Task: estimate the HSE06 hybrid DFT result for Al_i in alpha-Si3N4 (P31c, No. 159) (each chemical potential set to the energy per atom of the pure element) (remark: a lower state may be missing; the guest may have taken a host atom's site; not checked against measurements).
Answer: defect formation energy E^f for a mid-gap Fermi level 3.93 eV, thermodynamically stable charge state at EF = E_VBM + Eg/2 1 e, formation energy in the +1 charge state with the Fermi level at the valence band maximum 0.86 eV, formation energy in the 0 charge state with the Fermi level at the valence band maximum 4.22 eV and formation energy in the -1 charge state with the Fermi level at the valence band maximum 8.19 eV

Task: estimate the rev-vdW-DF2 with HSE06 band edges result for In_Ga in ZB GaAs (each chemical potential set to the energy per atom of the pure element) (remark: not checked against measurements).
Answer: defect formation energy E^f for a mid-gap Fermi level 0.53 eV and thermodynamically stable charge state at EF = E_VBM + Eg/2 0.00 e

Q: What does r2SCAN with HSE06 band edges give for Au on C's site in 4H-SiC (P63mc) (on the 2b site with 4 Si neighbours at a mean 1.88 Å, with the pure elements as reservoirs) (remark: not converged with the cell's size; not checked against measurements)?
A: The defect formation energy E^f for a mid-gap Fermi level is 6.63 eV and the thermodynamically stable charge state at EF = E_VBM + Eg/2 is 2 e.

Task: estimate the rev-vdW-DF2 with HSE06 band edges result for Fe_Sb in rhombohedral Sb2Te3 (R-3m, No. 166) (each chemical potential set to the energy per atom of the pure element) (remark: an unsure finite-size correction; not checked against measurements).
Answer: defect formation energy E^f for a mid-gap Fermi level 0.83 eV and thermodynamically stable charge state at EF = E_VBM + Eg/2 -1 e

Q: What does rev-vdW-DF2 with HSE06 band edges give for As_i in rutile SnO2 (each chemical potential set to the energy per atom of the pure element) (remark: a lower state may be missing; an unsure finite-size correction; the guest may have taken a host atom's site; not checked against measurements)?
A: The defect formation energy E^f for a mid-gap Fermi level is 1.30 eV and the thermodynamically stable charge state at EF = E_VBM + Eg/2 is 3 e.

Q: What does rev-vdW-DF2 with HSE06 band edges give for Ni_i in LiNbO3-type TaLiO3 (each chemical potential set to the energy per atom of the pure element) (remark: a lower state may be missing; not checked against measurements)?
A: The defect formation energy E^f for a mid-gap Fermi level is 1.03 eV and the thermodynamically stable charge state at EF = E_VBM + Eg/2 is 2 e.

Task: estimate the HSE06 hybrid DFT result for Au_i in bixbyite In2O3 (each chemical potential set to the energy per atom of the pure element) (remark: a lower state may be missing; not checked against measurements).
Answer: defect formation energy E^f for a mid-gap Fermi level 3.42 eV, thermodynamically stable charge state at EF = E_VBM + Eg/2 1 e, formation energy in the +4 charge state with the Fermi level at the valence band maximum 0.35 eV, formation energy in the +3 charge state with the Fermi level at the valence band maximum 0.58 eV, formation energy in the +2 charge state with the Fermi level at the valence band maximum 1.34 eV and formation energy in the +1 charge state with the Fermi level at the valence band maximum 2.12 eV

Q: What does rev-vdW-DF2 with HSE06 band edges give for Ge_Se in 2H-WSe2 (each chemical potential set to the energy per atom of the pure element) (remark: not checked against measurements)?
A: The defect formation energy E^f for a mid-gap Fermi level is 2.70 eV and the thermodynamically stable charge state at EF = E_VBM + Eg/2 is -1 e.

Q: What does HSE06 hybrid DFT give for F_i in diamond-cubic Ge (Fd-3m, No. 227) (each chemical potential set to the energy per atom of the pure element) (remark: an unsure finite-size correction; a lower state may be missing; not checked against measurements)?
A: The defect formation energy E^f for a mid-gap Fermi level is -1.73 eV, the thermodynamically stable charge state at EF = E_VBM + Eg/2 is -1 e, the formation energy in the +1 charge state with the Fermi level at the valence band maximum is -1.55 eV and the formation energy in the -1 charge state with the Fermi level at the valence band maximum is -1.35 eV.

Task: estimate the r2SCAN with HSE06 band edges result for Gd_Ta in B-Ta2O5 (each chemical potential set to the energy per atom of the pure element) (remark: the guest's 4f shell is frozen; not checked against measurements).
Answer: defect formation energy E^f for a mid-gap Fermi level 1.64 eV and thermodynamically stable charge state at EF = E_VBM + Eg/2 -2 e

Task: estimate the r2SCAN+rVV10 with HSE06 band edges result for Zn_i in 2H-MoSe2 (P6_3/mmc, No. 194) (each chemical potential set to the energy per atom of the pure element) (remark: a lower state may be missing; not checked against measurements).
Answer: defect formation energy E^f for a mid-gap Fermi level 1.55 eV and thermodynamically stable charge state at EF = E_VBM + Eg/2 1 e

Q: What does rev-vdW-DF2 with HSE06 band edges give for B_i in wurtzite CdS (each chemical potential set to the energy per atom of the pure element) (remark: a lower state may be missing; an unsure finite-size correction; not checked against measurements)?
A: The defect formation energy E^f for a mid-gap Fermi level is 2.44 eV and the thermodynamically stable charge state at EF = E_VBM + Eg/2 is 3 e.